monoclinic Cl2 O2 Pb2 Zn1 (space group #12) by r2SCAN+rVV10 -> m*e (∥ layers) 0.38 m₀, density of states effective mass for electrons 0.80 m₀, NC (300 K) 1.8e+19 cm^-3, energy of the next conduction band above the lowest one 0.54 eV, mh* 1.2 m₀, in-plane hole mass 1.0 m₀
orthorhombic Li1 S5 Sn2 U1 (space group #36) by r2SCAN+rVV10 -> m*e (∥ layers) 10 m₀, density of states effective mass for electrons 7.1 m₀, NC (300 K) 4.8e+20 cm^-3, energy separation to the next conduction band of the same spin 0.00 eV, mh* 0.69 m₀, in-plane hole mass 0.62 m₀
monoclinic C6H8CdClO3P (space group #15) by r2SCAN+rVV10 -> m*e (∥ layers) 1.7 m₀, density of states effective mass for electrons 2.9 m₀, NC (300 K) 1.2e+20 cm^-3, energy of the next conduction band above the lowest one 0.00 eV, mh* 9.2 m₀, in-plane hole mass 6.2 m₀
monoclinic Br3 I1 U1 (space group #12) by r2SCAN+rVV10 -> m*e (∥ layers) 4.4 m₀, density of states effective mass for electrons 5.2 m₀, NC (300 K) 3e+20 cm^-3, energy separation to the next conduction band of the same spin 0.11 eV, mh* 15 m₀, in-plane hole mass 10 m₀
LaPS4 (space group P21/m) by r2SCAN+rVV10 -> m*e (∥ layers) 0.83 m₀, density of states effective mass for electrons 1.9 m₀, NC (300 K) 6.8e+19 cm^-3, energy of the next conduction band above the lowest one 0.36 eV, mh* 2.8 m₀, in-plane hole mass 3.0 m₀
triclinic FeH10C8O12 (space group #2) by r2SCAN+U+rVV10 -> m*e (∥ layers) 3.3 m₀, density of states effective mass for electrons 5.8 m₀, NC (300 K) 3.5e+20 cm^-3, energy separation to the next conduction band of the same spin 0.34 eV, E_CBM(opposite spin) − E_CBM 0.01 eV, mh* 22 m₀
PtCr2O8 (space group C2/m) by r2SCAN+rVV10 -> m*e (∥ layers) 0.91 m₀, density of states effective mass for electrons 2.3 m₀, NC (300 K) 8.5e+19 cm^-3, energy of the next conduction band above the lowest one 0.57 eV, mh* 2.2 m₀, in-plane hole mass 1.9 m₀
orthorhombic F1 In1 (space group #57) by r2SCAN+rVV10 -> m*e (∥ layers) 0.27 m₀, density of states effective mass for electrons 0.99 m₀, NC (300 K) 2.5e+19 cm^-3, energy of the next conduction band above the lowest one 0.00 eV, mh* 0.36 m₀, in-plane hole mass 0.26 m₀
Ca2BrCl3 (space group C2/m) by r2SCAN+rVV10 -> m*e (∥ layers) 0.85 m₀, density of states effective mass for electrons 1.7 m₀, NC (300 K) 5.7e+19 cm^-3, energy of the next conduction band above the lowest one 0.29 eV, mh* 2.4 m₀, in-plane hole mass 3.4 m₀
orthorhombic C6H5AgN2O2S (space group #19) by r2SCAN+rVV10 -> m*e (∥ layers) 5.5 m₀, density of states effective mass for electrons 7.3 m₀, NC (300 K) 5e+20 cm^-3, energy of the next conduction band above the lowest one 0.00 eV, mh* 19 m₀, in-plane hole mass 17 m₀
monoclinic O3 Sb2 (space group #12) by r2SCAN+rVV10 -> m*e (∥ layers) 0.44 m₀, density of states effective mass for electrons 0.91 m₀, NC (300 K) 2.2e+19 cm^-3, energy of the next conduction band above the lowest one 1.28 eV, mh* 0.43 m₀, in-plane hole mass 0.35 m₀
orthorhombic Ce1 S3 (space group #63) by r2SCAN+rVV10 -> m*e (∥ layers) 11 m₀, density of states effective mass for electrons 28 m₀, NC (300 K) 3.8e+21 cm^-3, energy of the next conduction band above the lowest one 0.00 eV, mh* 2.7 m₀, in-plane hole mass 1.9 m₀
orthorhombic H4 O4 P2 Ra1 (space group #68) by r2SCAN+rVV10 -> m*e (∥ layers) 0.69 m₀, density of states effective mass for electrons 0.64 m₀, NC (300 K) 1.3e+19 cm^-3, energy of the next conduction band above the lowest one 1.06 eV, mh* 1.6 m₀, in-plane hole mass 1.6 m₀
orthorhombic F4 O1 Se1 Tl2 (space group #63) by r2SCAN+rVV10 -> m*e (∥ layers) 0.38 m₀, density of states effective mass for electrons 0.59 m₀, NC (300 K) 1.1e+19 cm^-3, energy of the next conduction band above the lowest one 0.38 eV, mh* 1.2 m₀, in-plane hole mass 0.84 m₀
monoclinic C12H10Cl2Cu2N2 (space group #14) by r2SCAN+rVV10 -> m*e (∥ layers) 7.8 m₀, density of states effective mass for electrons 11 m₀, NC (300 K) 9.5e+20 cm^-3, energy of the next conduction band above the lowest one 0.00 eV, mh* 8.7 m₀, in-plane hole mass 5.9 m₀
monoclinic Br1 H2 O2 Tm1 (space group #11) by r2SCAN+rVV10 -> m*e (∥ layers) 1.2 m₀, density of states effective mass for electrons 1.2 m₀, NC (300 K) 3.1e+19 cm^-3, energy of the next conduction band above the lowest one 0.54 eV, mh* 1.8 m₀, in-plane hole mass 1.4 m₀
WO2Br2 (space group Cc) by r2SCAN+rVV10 -> m*e (∥ layers) 0.41 m₀, density of states effective mass for electrons 1.8 m₀, NC (300 K) 5.8e+19 cm^-3, energy of the next conduction band above the lowest one 0.23 eV, mh* 1.2 m₀, in-plane hole mass 1.1 m₀
monoclinic Br1 I1 Se2 (space group #15) by r2SCAN+rVV10 -> m*e (∥ layers) 0.17 m₀, density of states effective mass for electrons 0.56 m₀, NC (300 K) 1e+19 cm^-3, energy of the next conduction band above the lowest one 0.90 eV, mh* 0.38 m₀, in-plane hole mass 0.25 m₀
alpha-Tl2Te2O5 by r2SCAN+rVV10 -> m*e (∥ layers) 0.54 m₀, density of states effective mass for electrons 1.0 m₀, NC (300 K) 2.6e+19 cm^-3, energy of the next conduction band above the lowest one 0.11 eV, mh* 2.0 m₀, in-plane hole mass 2.8 m₀
monoclinic Mn1 S4 Si1 (space group #12) by r2SCAN+rVV10 -> m*e (∥ layers) 0.58 m₀, density of states effective mass for electrons 1.7 m₀, NC (300 K) 5.5e+19 cm^-3, energy separation to the next conduction band of the same spin 0.25 eV, mh* 0.55 m₀, in-plane hole mass 0.39 m₀
monoclinic S1 Se2 Tl6 (space group #12) by r2SCAN+rVV10 -> m*e (∥ layers) 0.30 m₀, density of states effective mass for electrons 0.59 m₀, NC (300 K) 1.1e+19 cm^-3, energy of the next conduction band above the lowest one 0.41 eV, mh* 0.46 m₀, in-plane hole mass 0.50 m₀
monoclinic Co(NO3)2·2H2O (space group #14) by r2SCAN+U+rVV10 -> m*e (∥ layers) 7.8 m₀, density of states effective mass for electrons 7.9 m₀, NC (300 K) 5.6e+20 cm^-3, energy separation to the next conduction band of the same spin 0.20 eV, mh* 12 m₀, in-plane hole mass 9.3 m₀
triclinic O4 Pu1 Rb5 (space group #2) by r2SCAN+rVV10 -> m*e (∥ layers) 0.81 m₀, density of states effective mass for electrons 0.55 m₀, NC (300 K) 1e+19 cm^-3, energy separation to the next conduction band of the same spin 0.66 eV, mh* 9.9 m₀, in-plane hole mass 13 m₀
monoclinic C4H6DyFO6 (space group #12) by r2SCAN+rVV10 -> m*e (∥ layers) 1.3 m₀, density of states effective mass for electrons 1.9 m₀, NC (300 K) 6.7e+19 cm^-3, energy of the next conduction band above the lowest one 0.12 eV, mh* 9.2 m₀, in-plane hole mass 8.9 m₀
NiRe2O8 (space group C2/m) by r2SCAN+U+rVV10 -> m*e (∥ layers) 3.2 m₀, density of states effective mass for electrons 5.7 m₀, NC (300 K) 3.4e+20 cm^-3, energy separation to the next conduction band of the same spin 0.23 eV, E_CBM(opposite spin) − E_CBM 0.16 eV, mh* 3.1 m₀
monoclinic Mg1 S3 Si1 (space group #11) by r2SCAN+rVV10 -> m*e (∥ layers) 0.33 m₀, density of states effective mass for electrons 2.2 m₀, NC (300 K) 8.3e+19 cm^-3, energy of the next conduction band above the lowest one 0.10 eV, mh* 1.3 m₀, in-plane hole mass 0.87 m₀
monoclinic Br2 S2 Sn3 (space group #12) by r2SCAN+rVV10 -> m*e (∥ layers) 0.27 m₀, density of states effective mass for electrons 0.27 m₀, NC (300 K) 3.5e+18 cm^-3, energy of the next conduction band above the lowest one 1.14 eV, mh* 0.41 m₀, in-plane hole mass 0.32 m₀
monoclinic Br2 Er1 I1 (space group #12) by r2SCAN+rVV10 -> m*e (∥ layers) 0.79 m₀, density of states effective mass for electrons 0.90 m₀, NC (300 K) 2.1e+19 cm^-3, energy of the next conduction band above the lowest one 0.38 eV, mh* 1.3 m₀, in-plane hole mass 1.7 m₀
monoclinic Cu1 F3 O2 (space group #10) by r2SCAN+rVV10 -> m*e (∥ layers) 2.3 m₀, density of states effective mass for electrons 11 m₀, NC (300 K) 9.4e+20 cm^-3, energy separation to the next conduction band of the same spin 0.01 eV, mh* 9.8 m₀, in-plane hole mass 12 m₀
triclinic C10H12CdN4O4 (space group #2) by r2SCAN+rVV10 -> m*e (∥ layers) 5.7 m₀, density of states effective mass for electrons 4.0 m₀, NC (300 K) 2e+20 cm^-3, energy of the next conduction band above the lowest one 0.52 eV, mh* 38 m₀, in-plane hole mass 29 m₀
triclinic Cl8 Cs1 Sn2 Ti1 (space group #2) by r2SCAN+U+rVV10 -> m*e (∥ layers) 16 m₀, density of states effective mass for electrons 6.4 m₀, NC (300 K) 4e+20 cm^-3, energy separation to the next conduction band of the same spin 0.01 eV, E_CBM(opposite spin) − E_CBM 0.57 eV, mh* 5.6 m₀
triclinic F1 S2 Sb1 Sr1 (space group #2) by r2SCAN+rVV10 -> m*e (∥ layers) 0.27 m₀, density of states effective mass for electrons 1.0 m₀, NC (300 K) 2.7e+19 cm^-3, energy of the next conduction band above the lowest one 0.39 eV, mh* 3.1 m₀, in-plane hole mass 2.2 m₀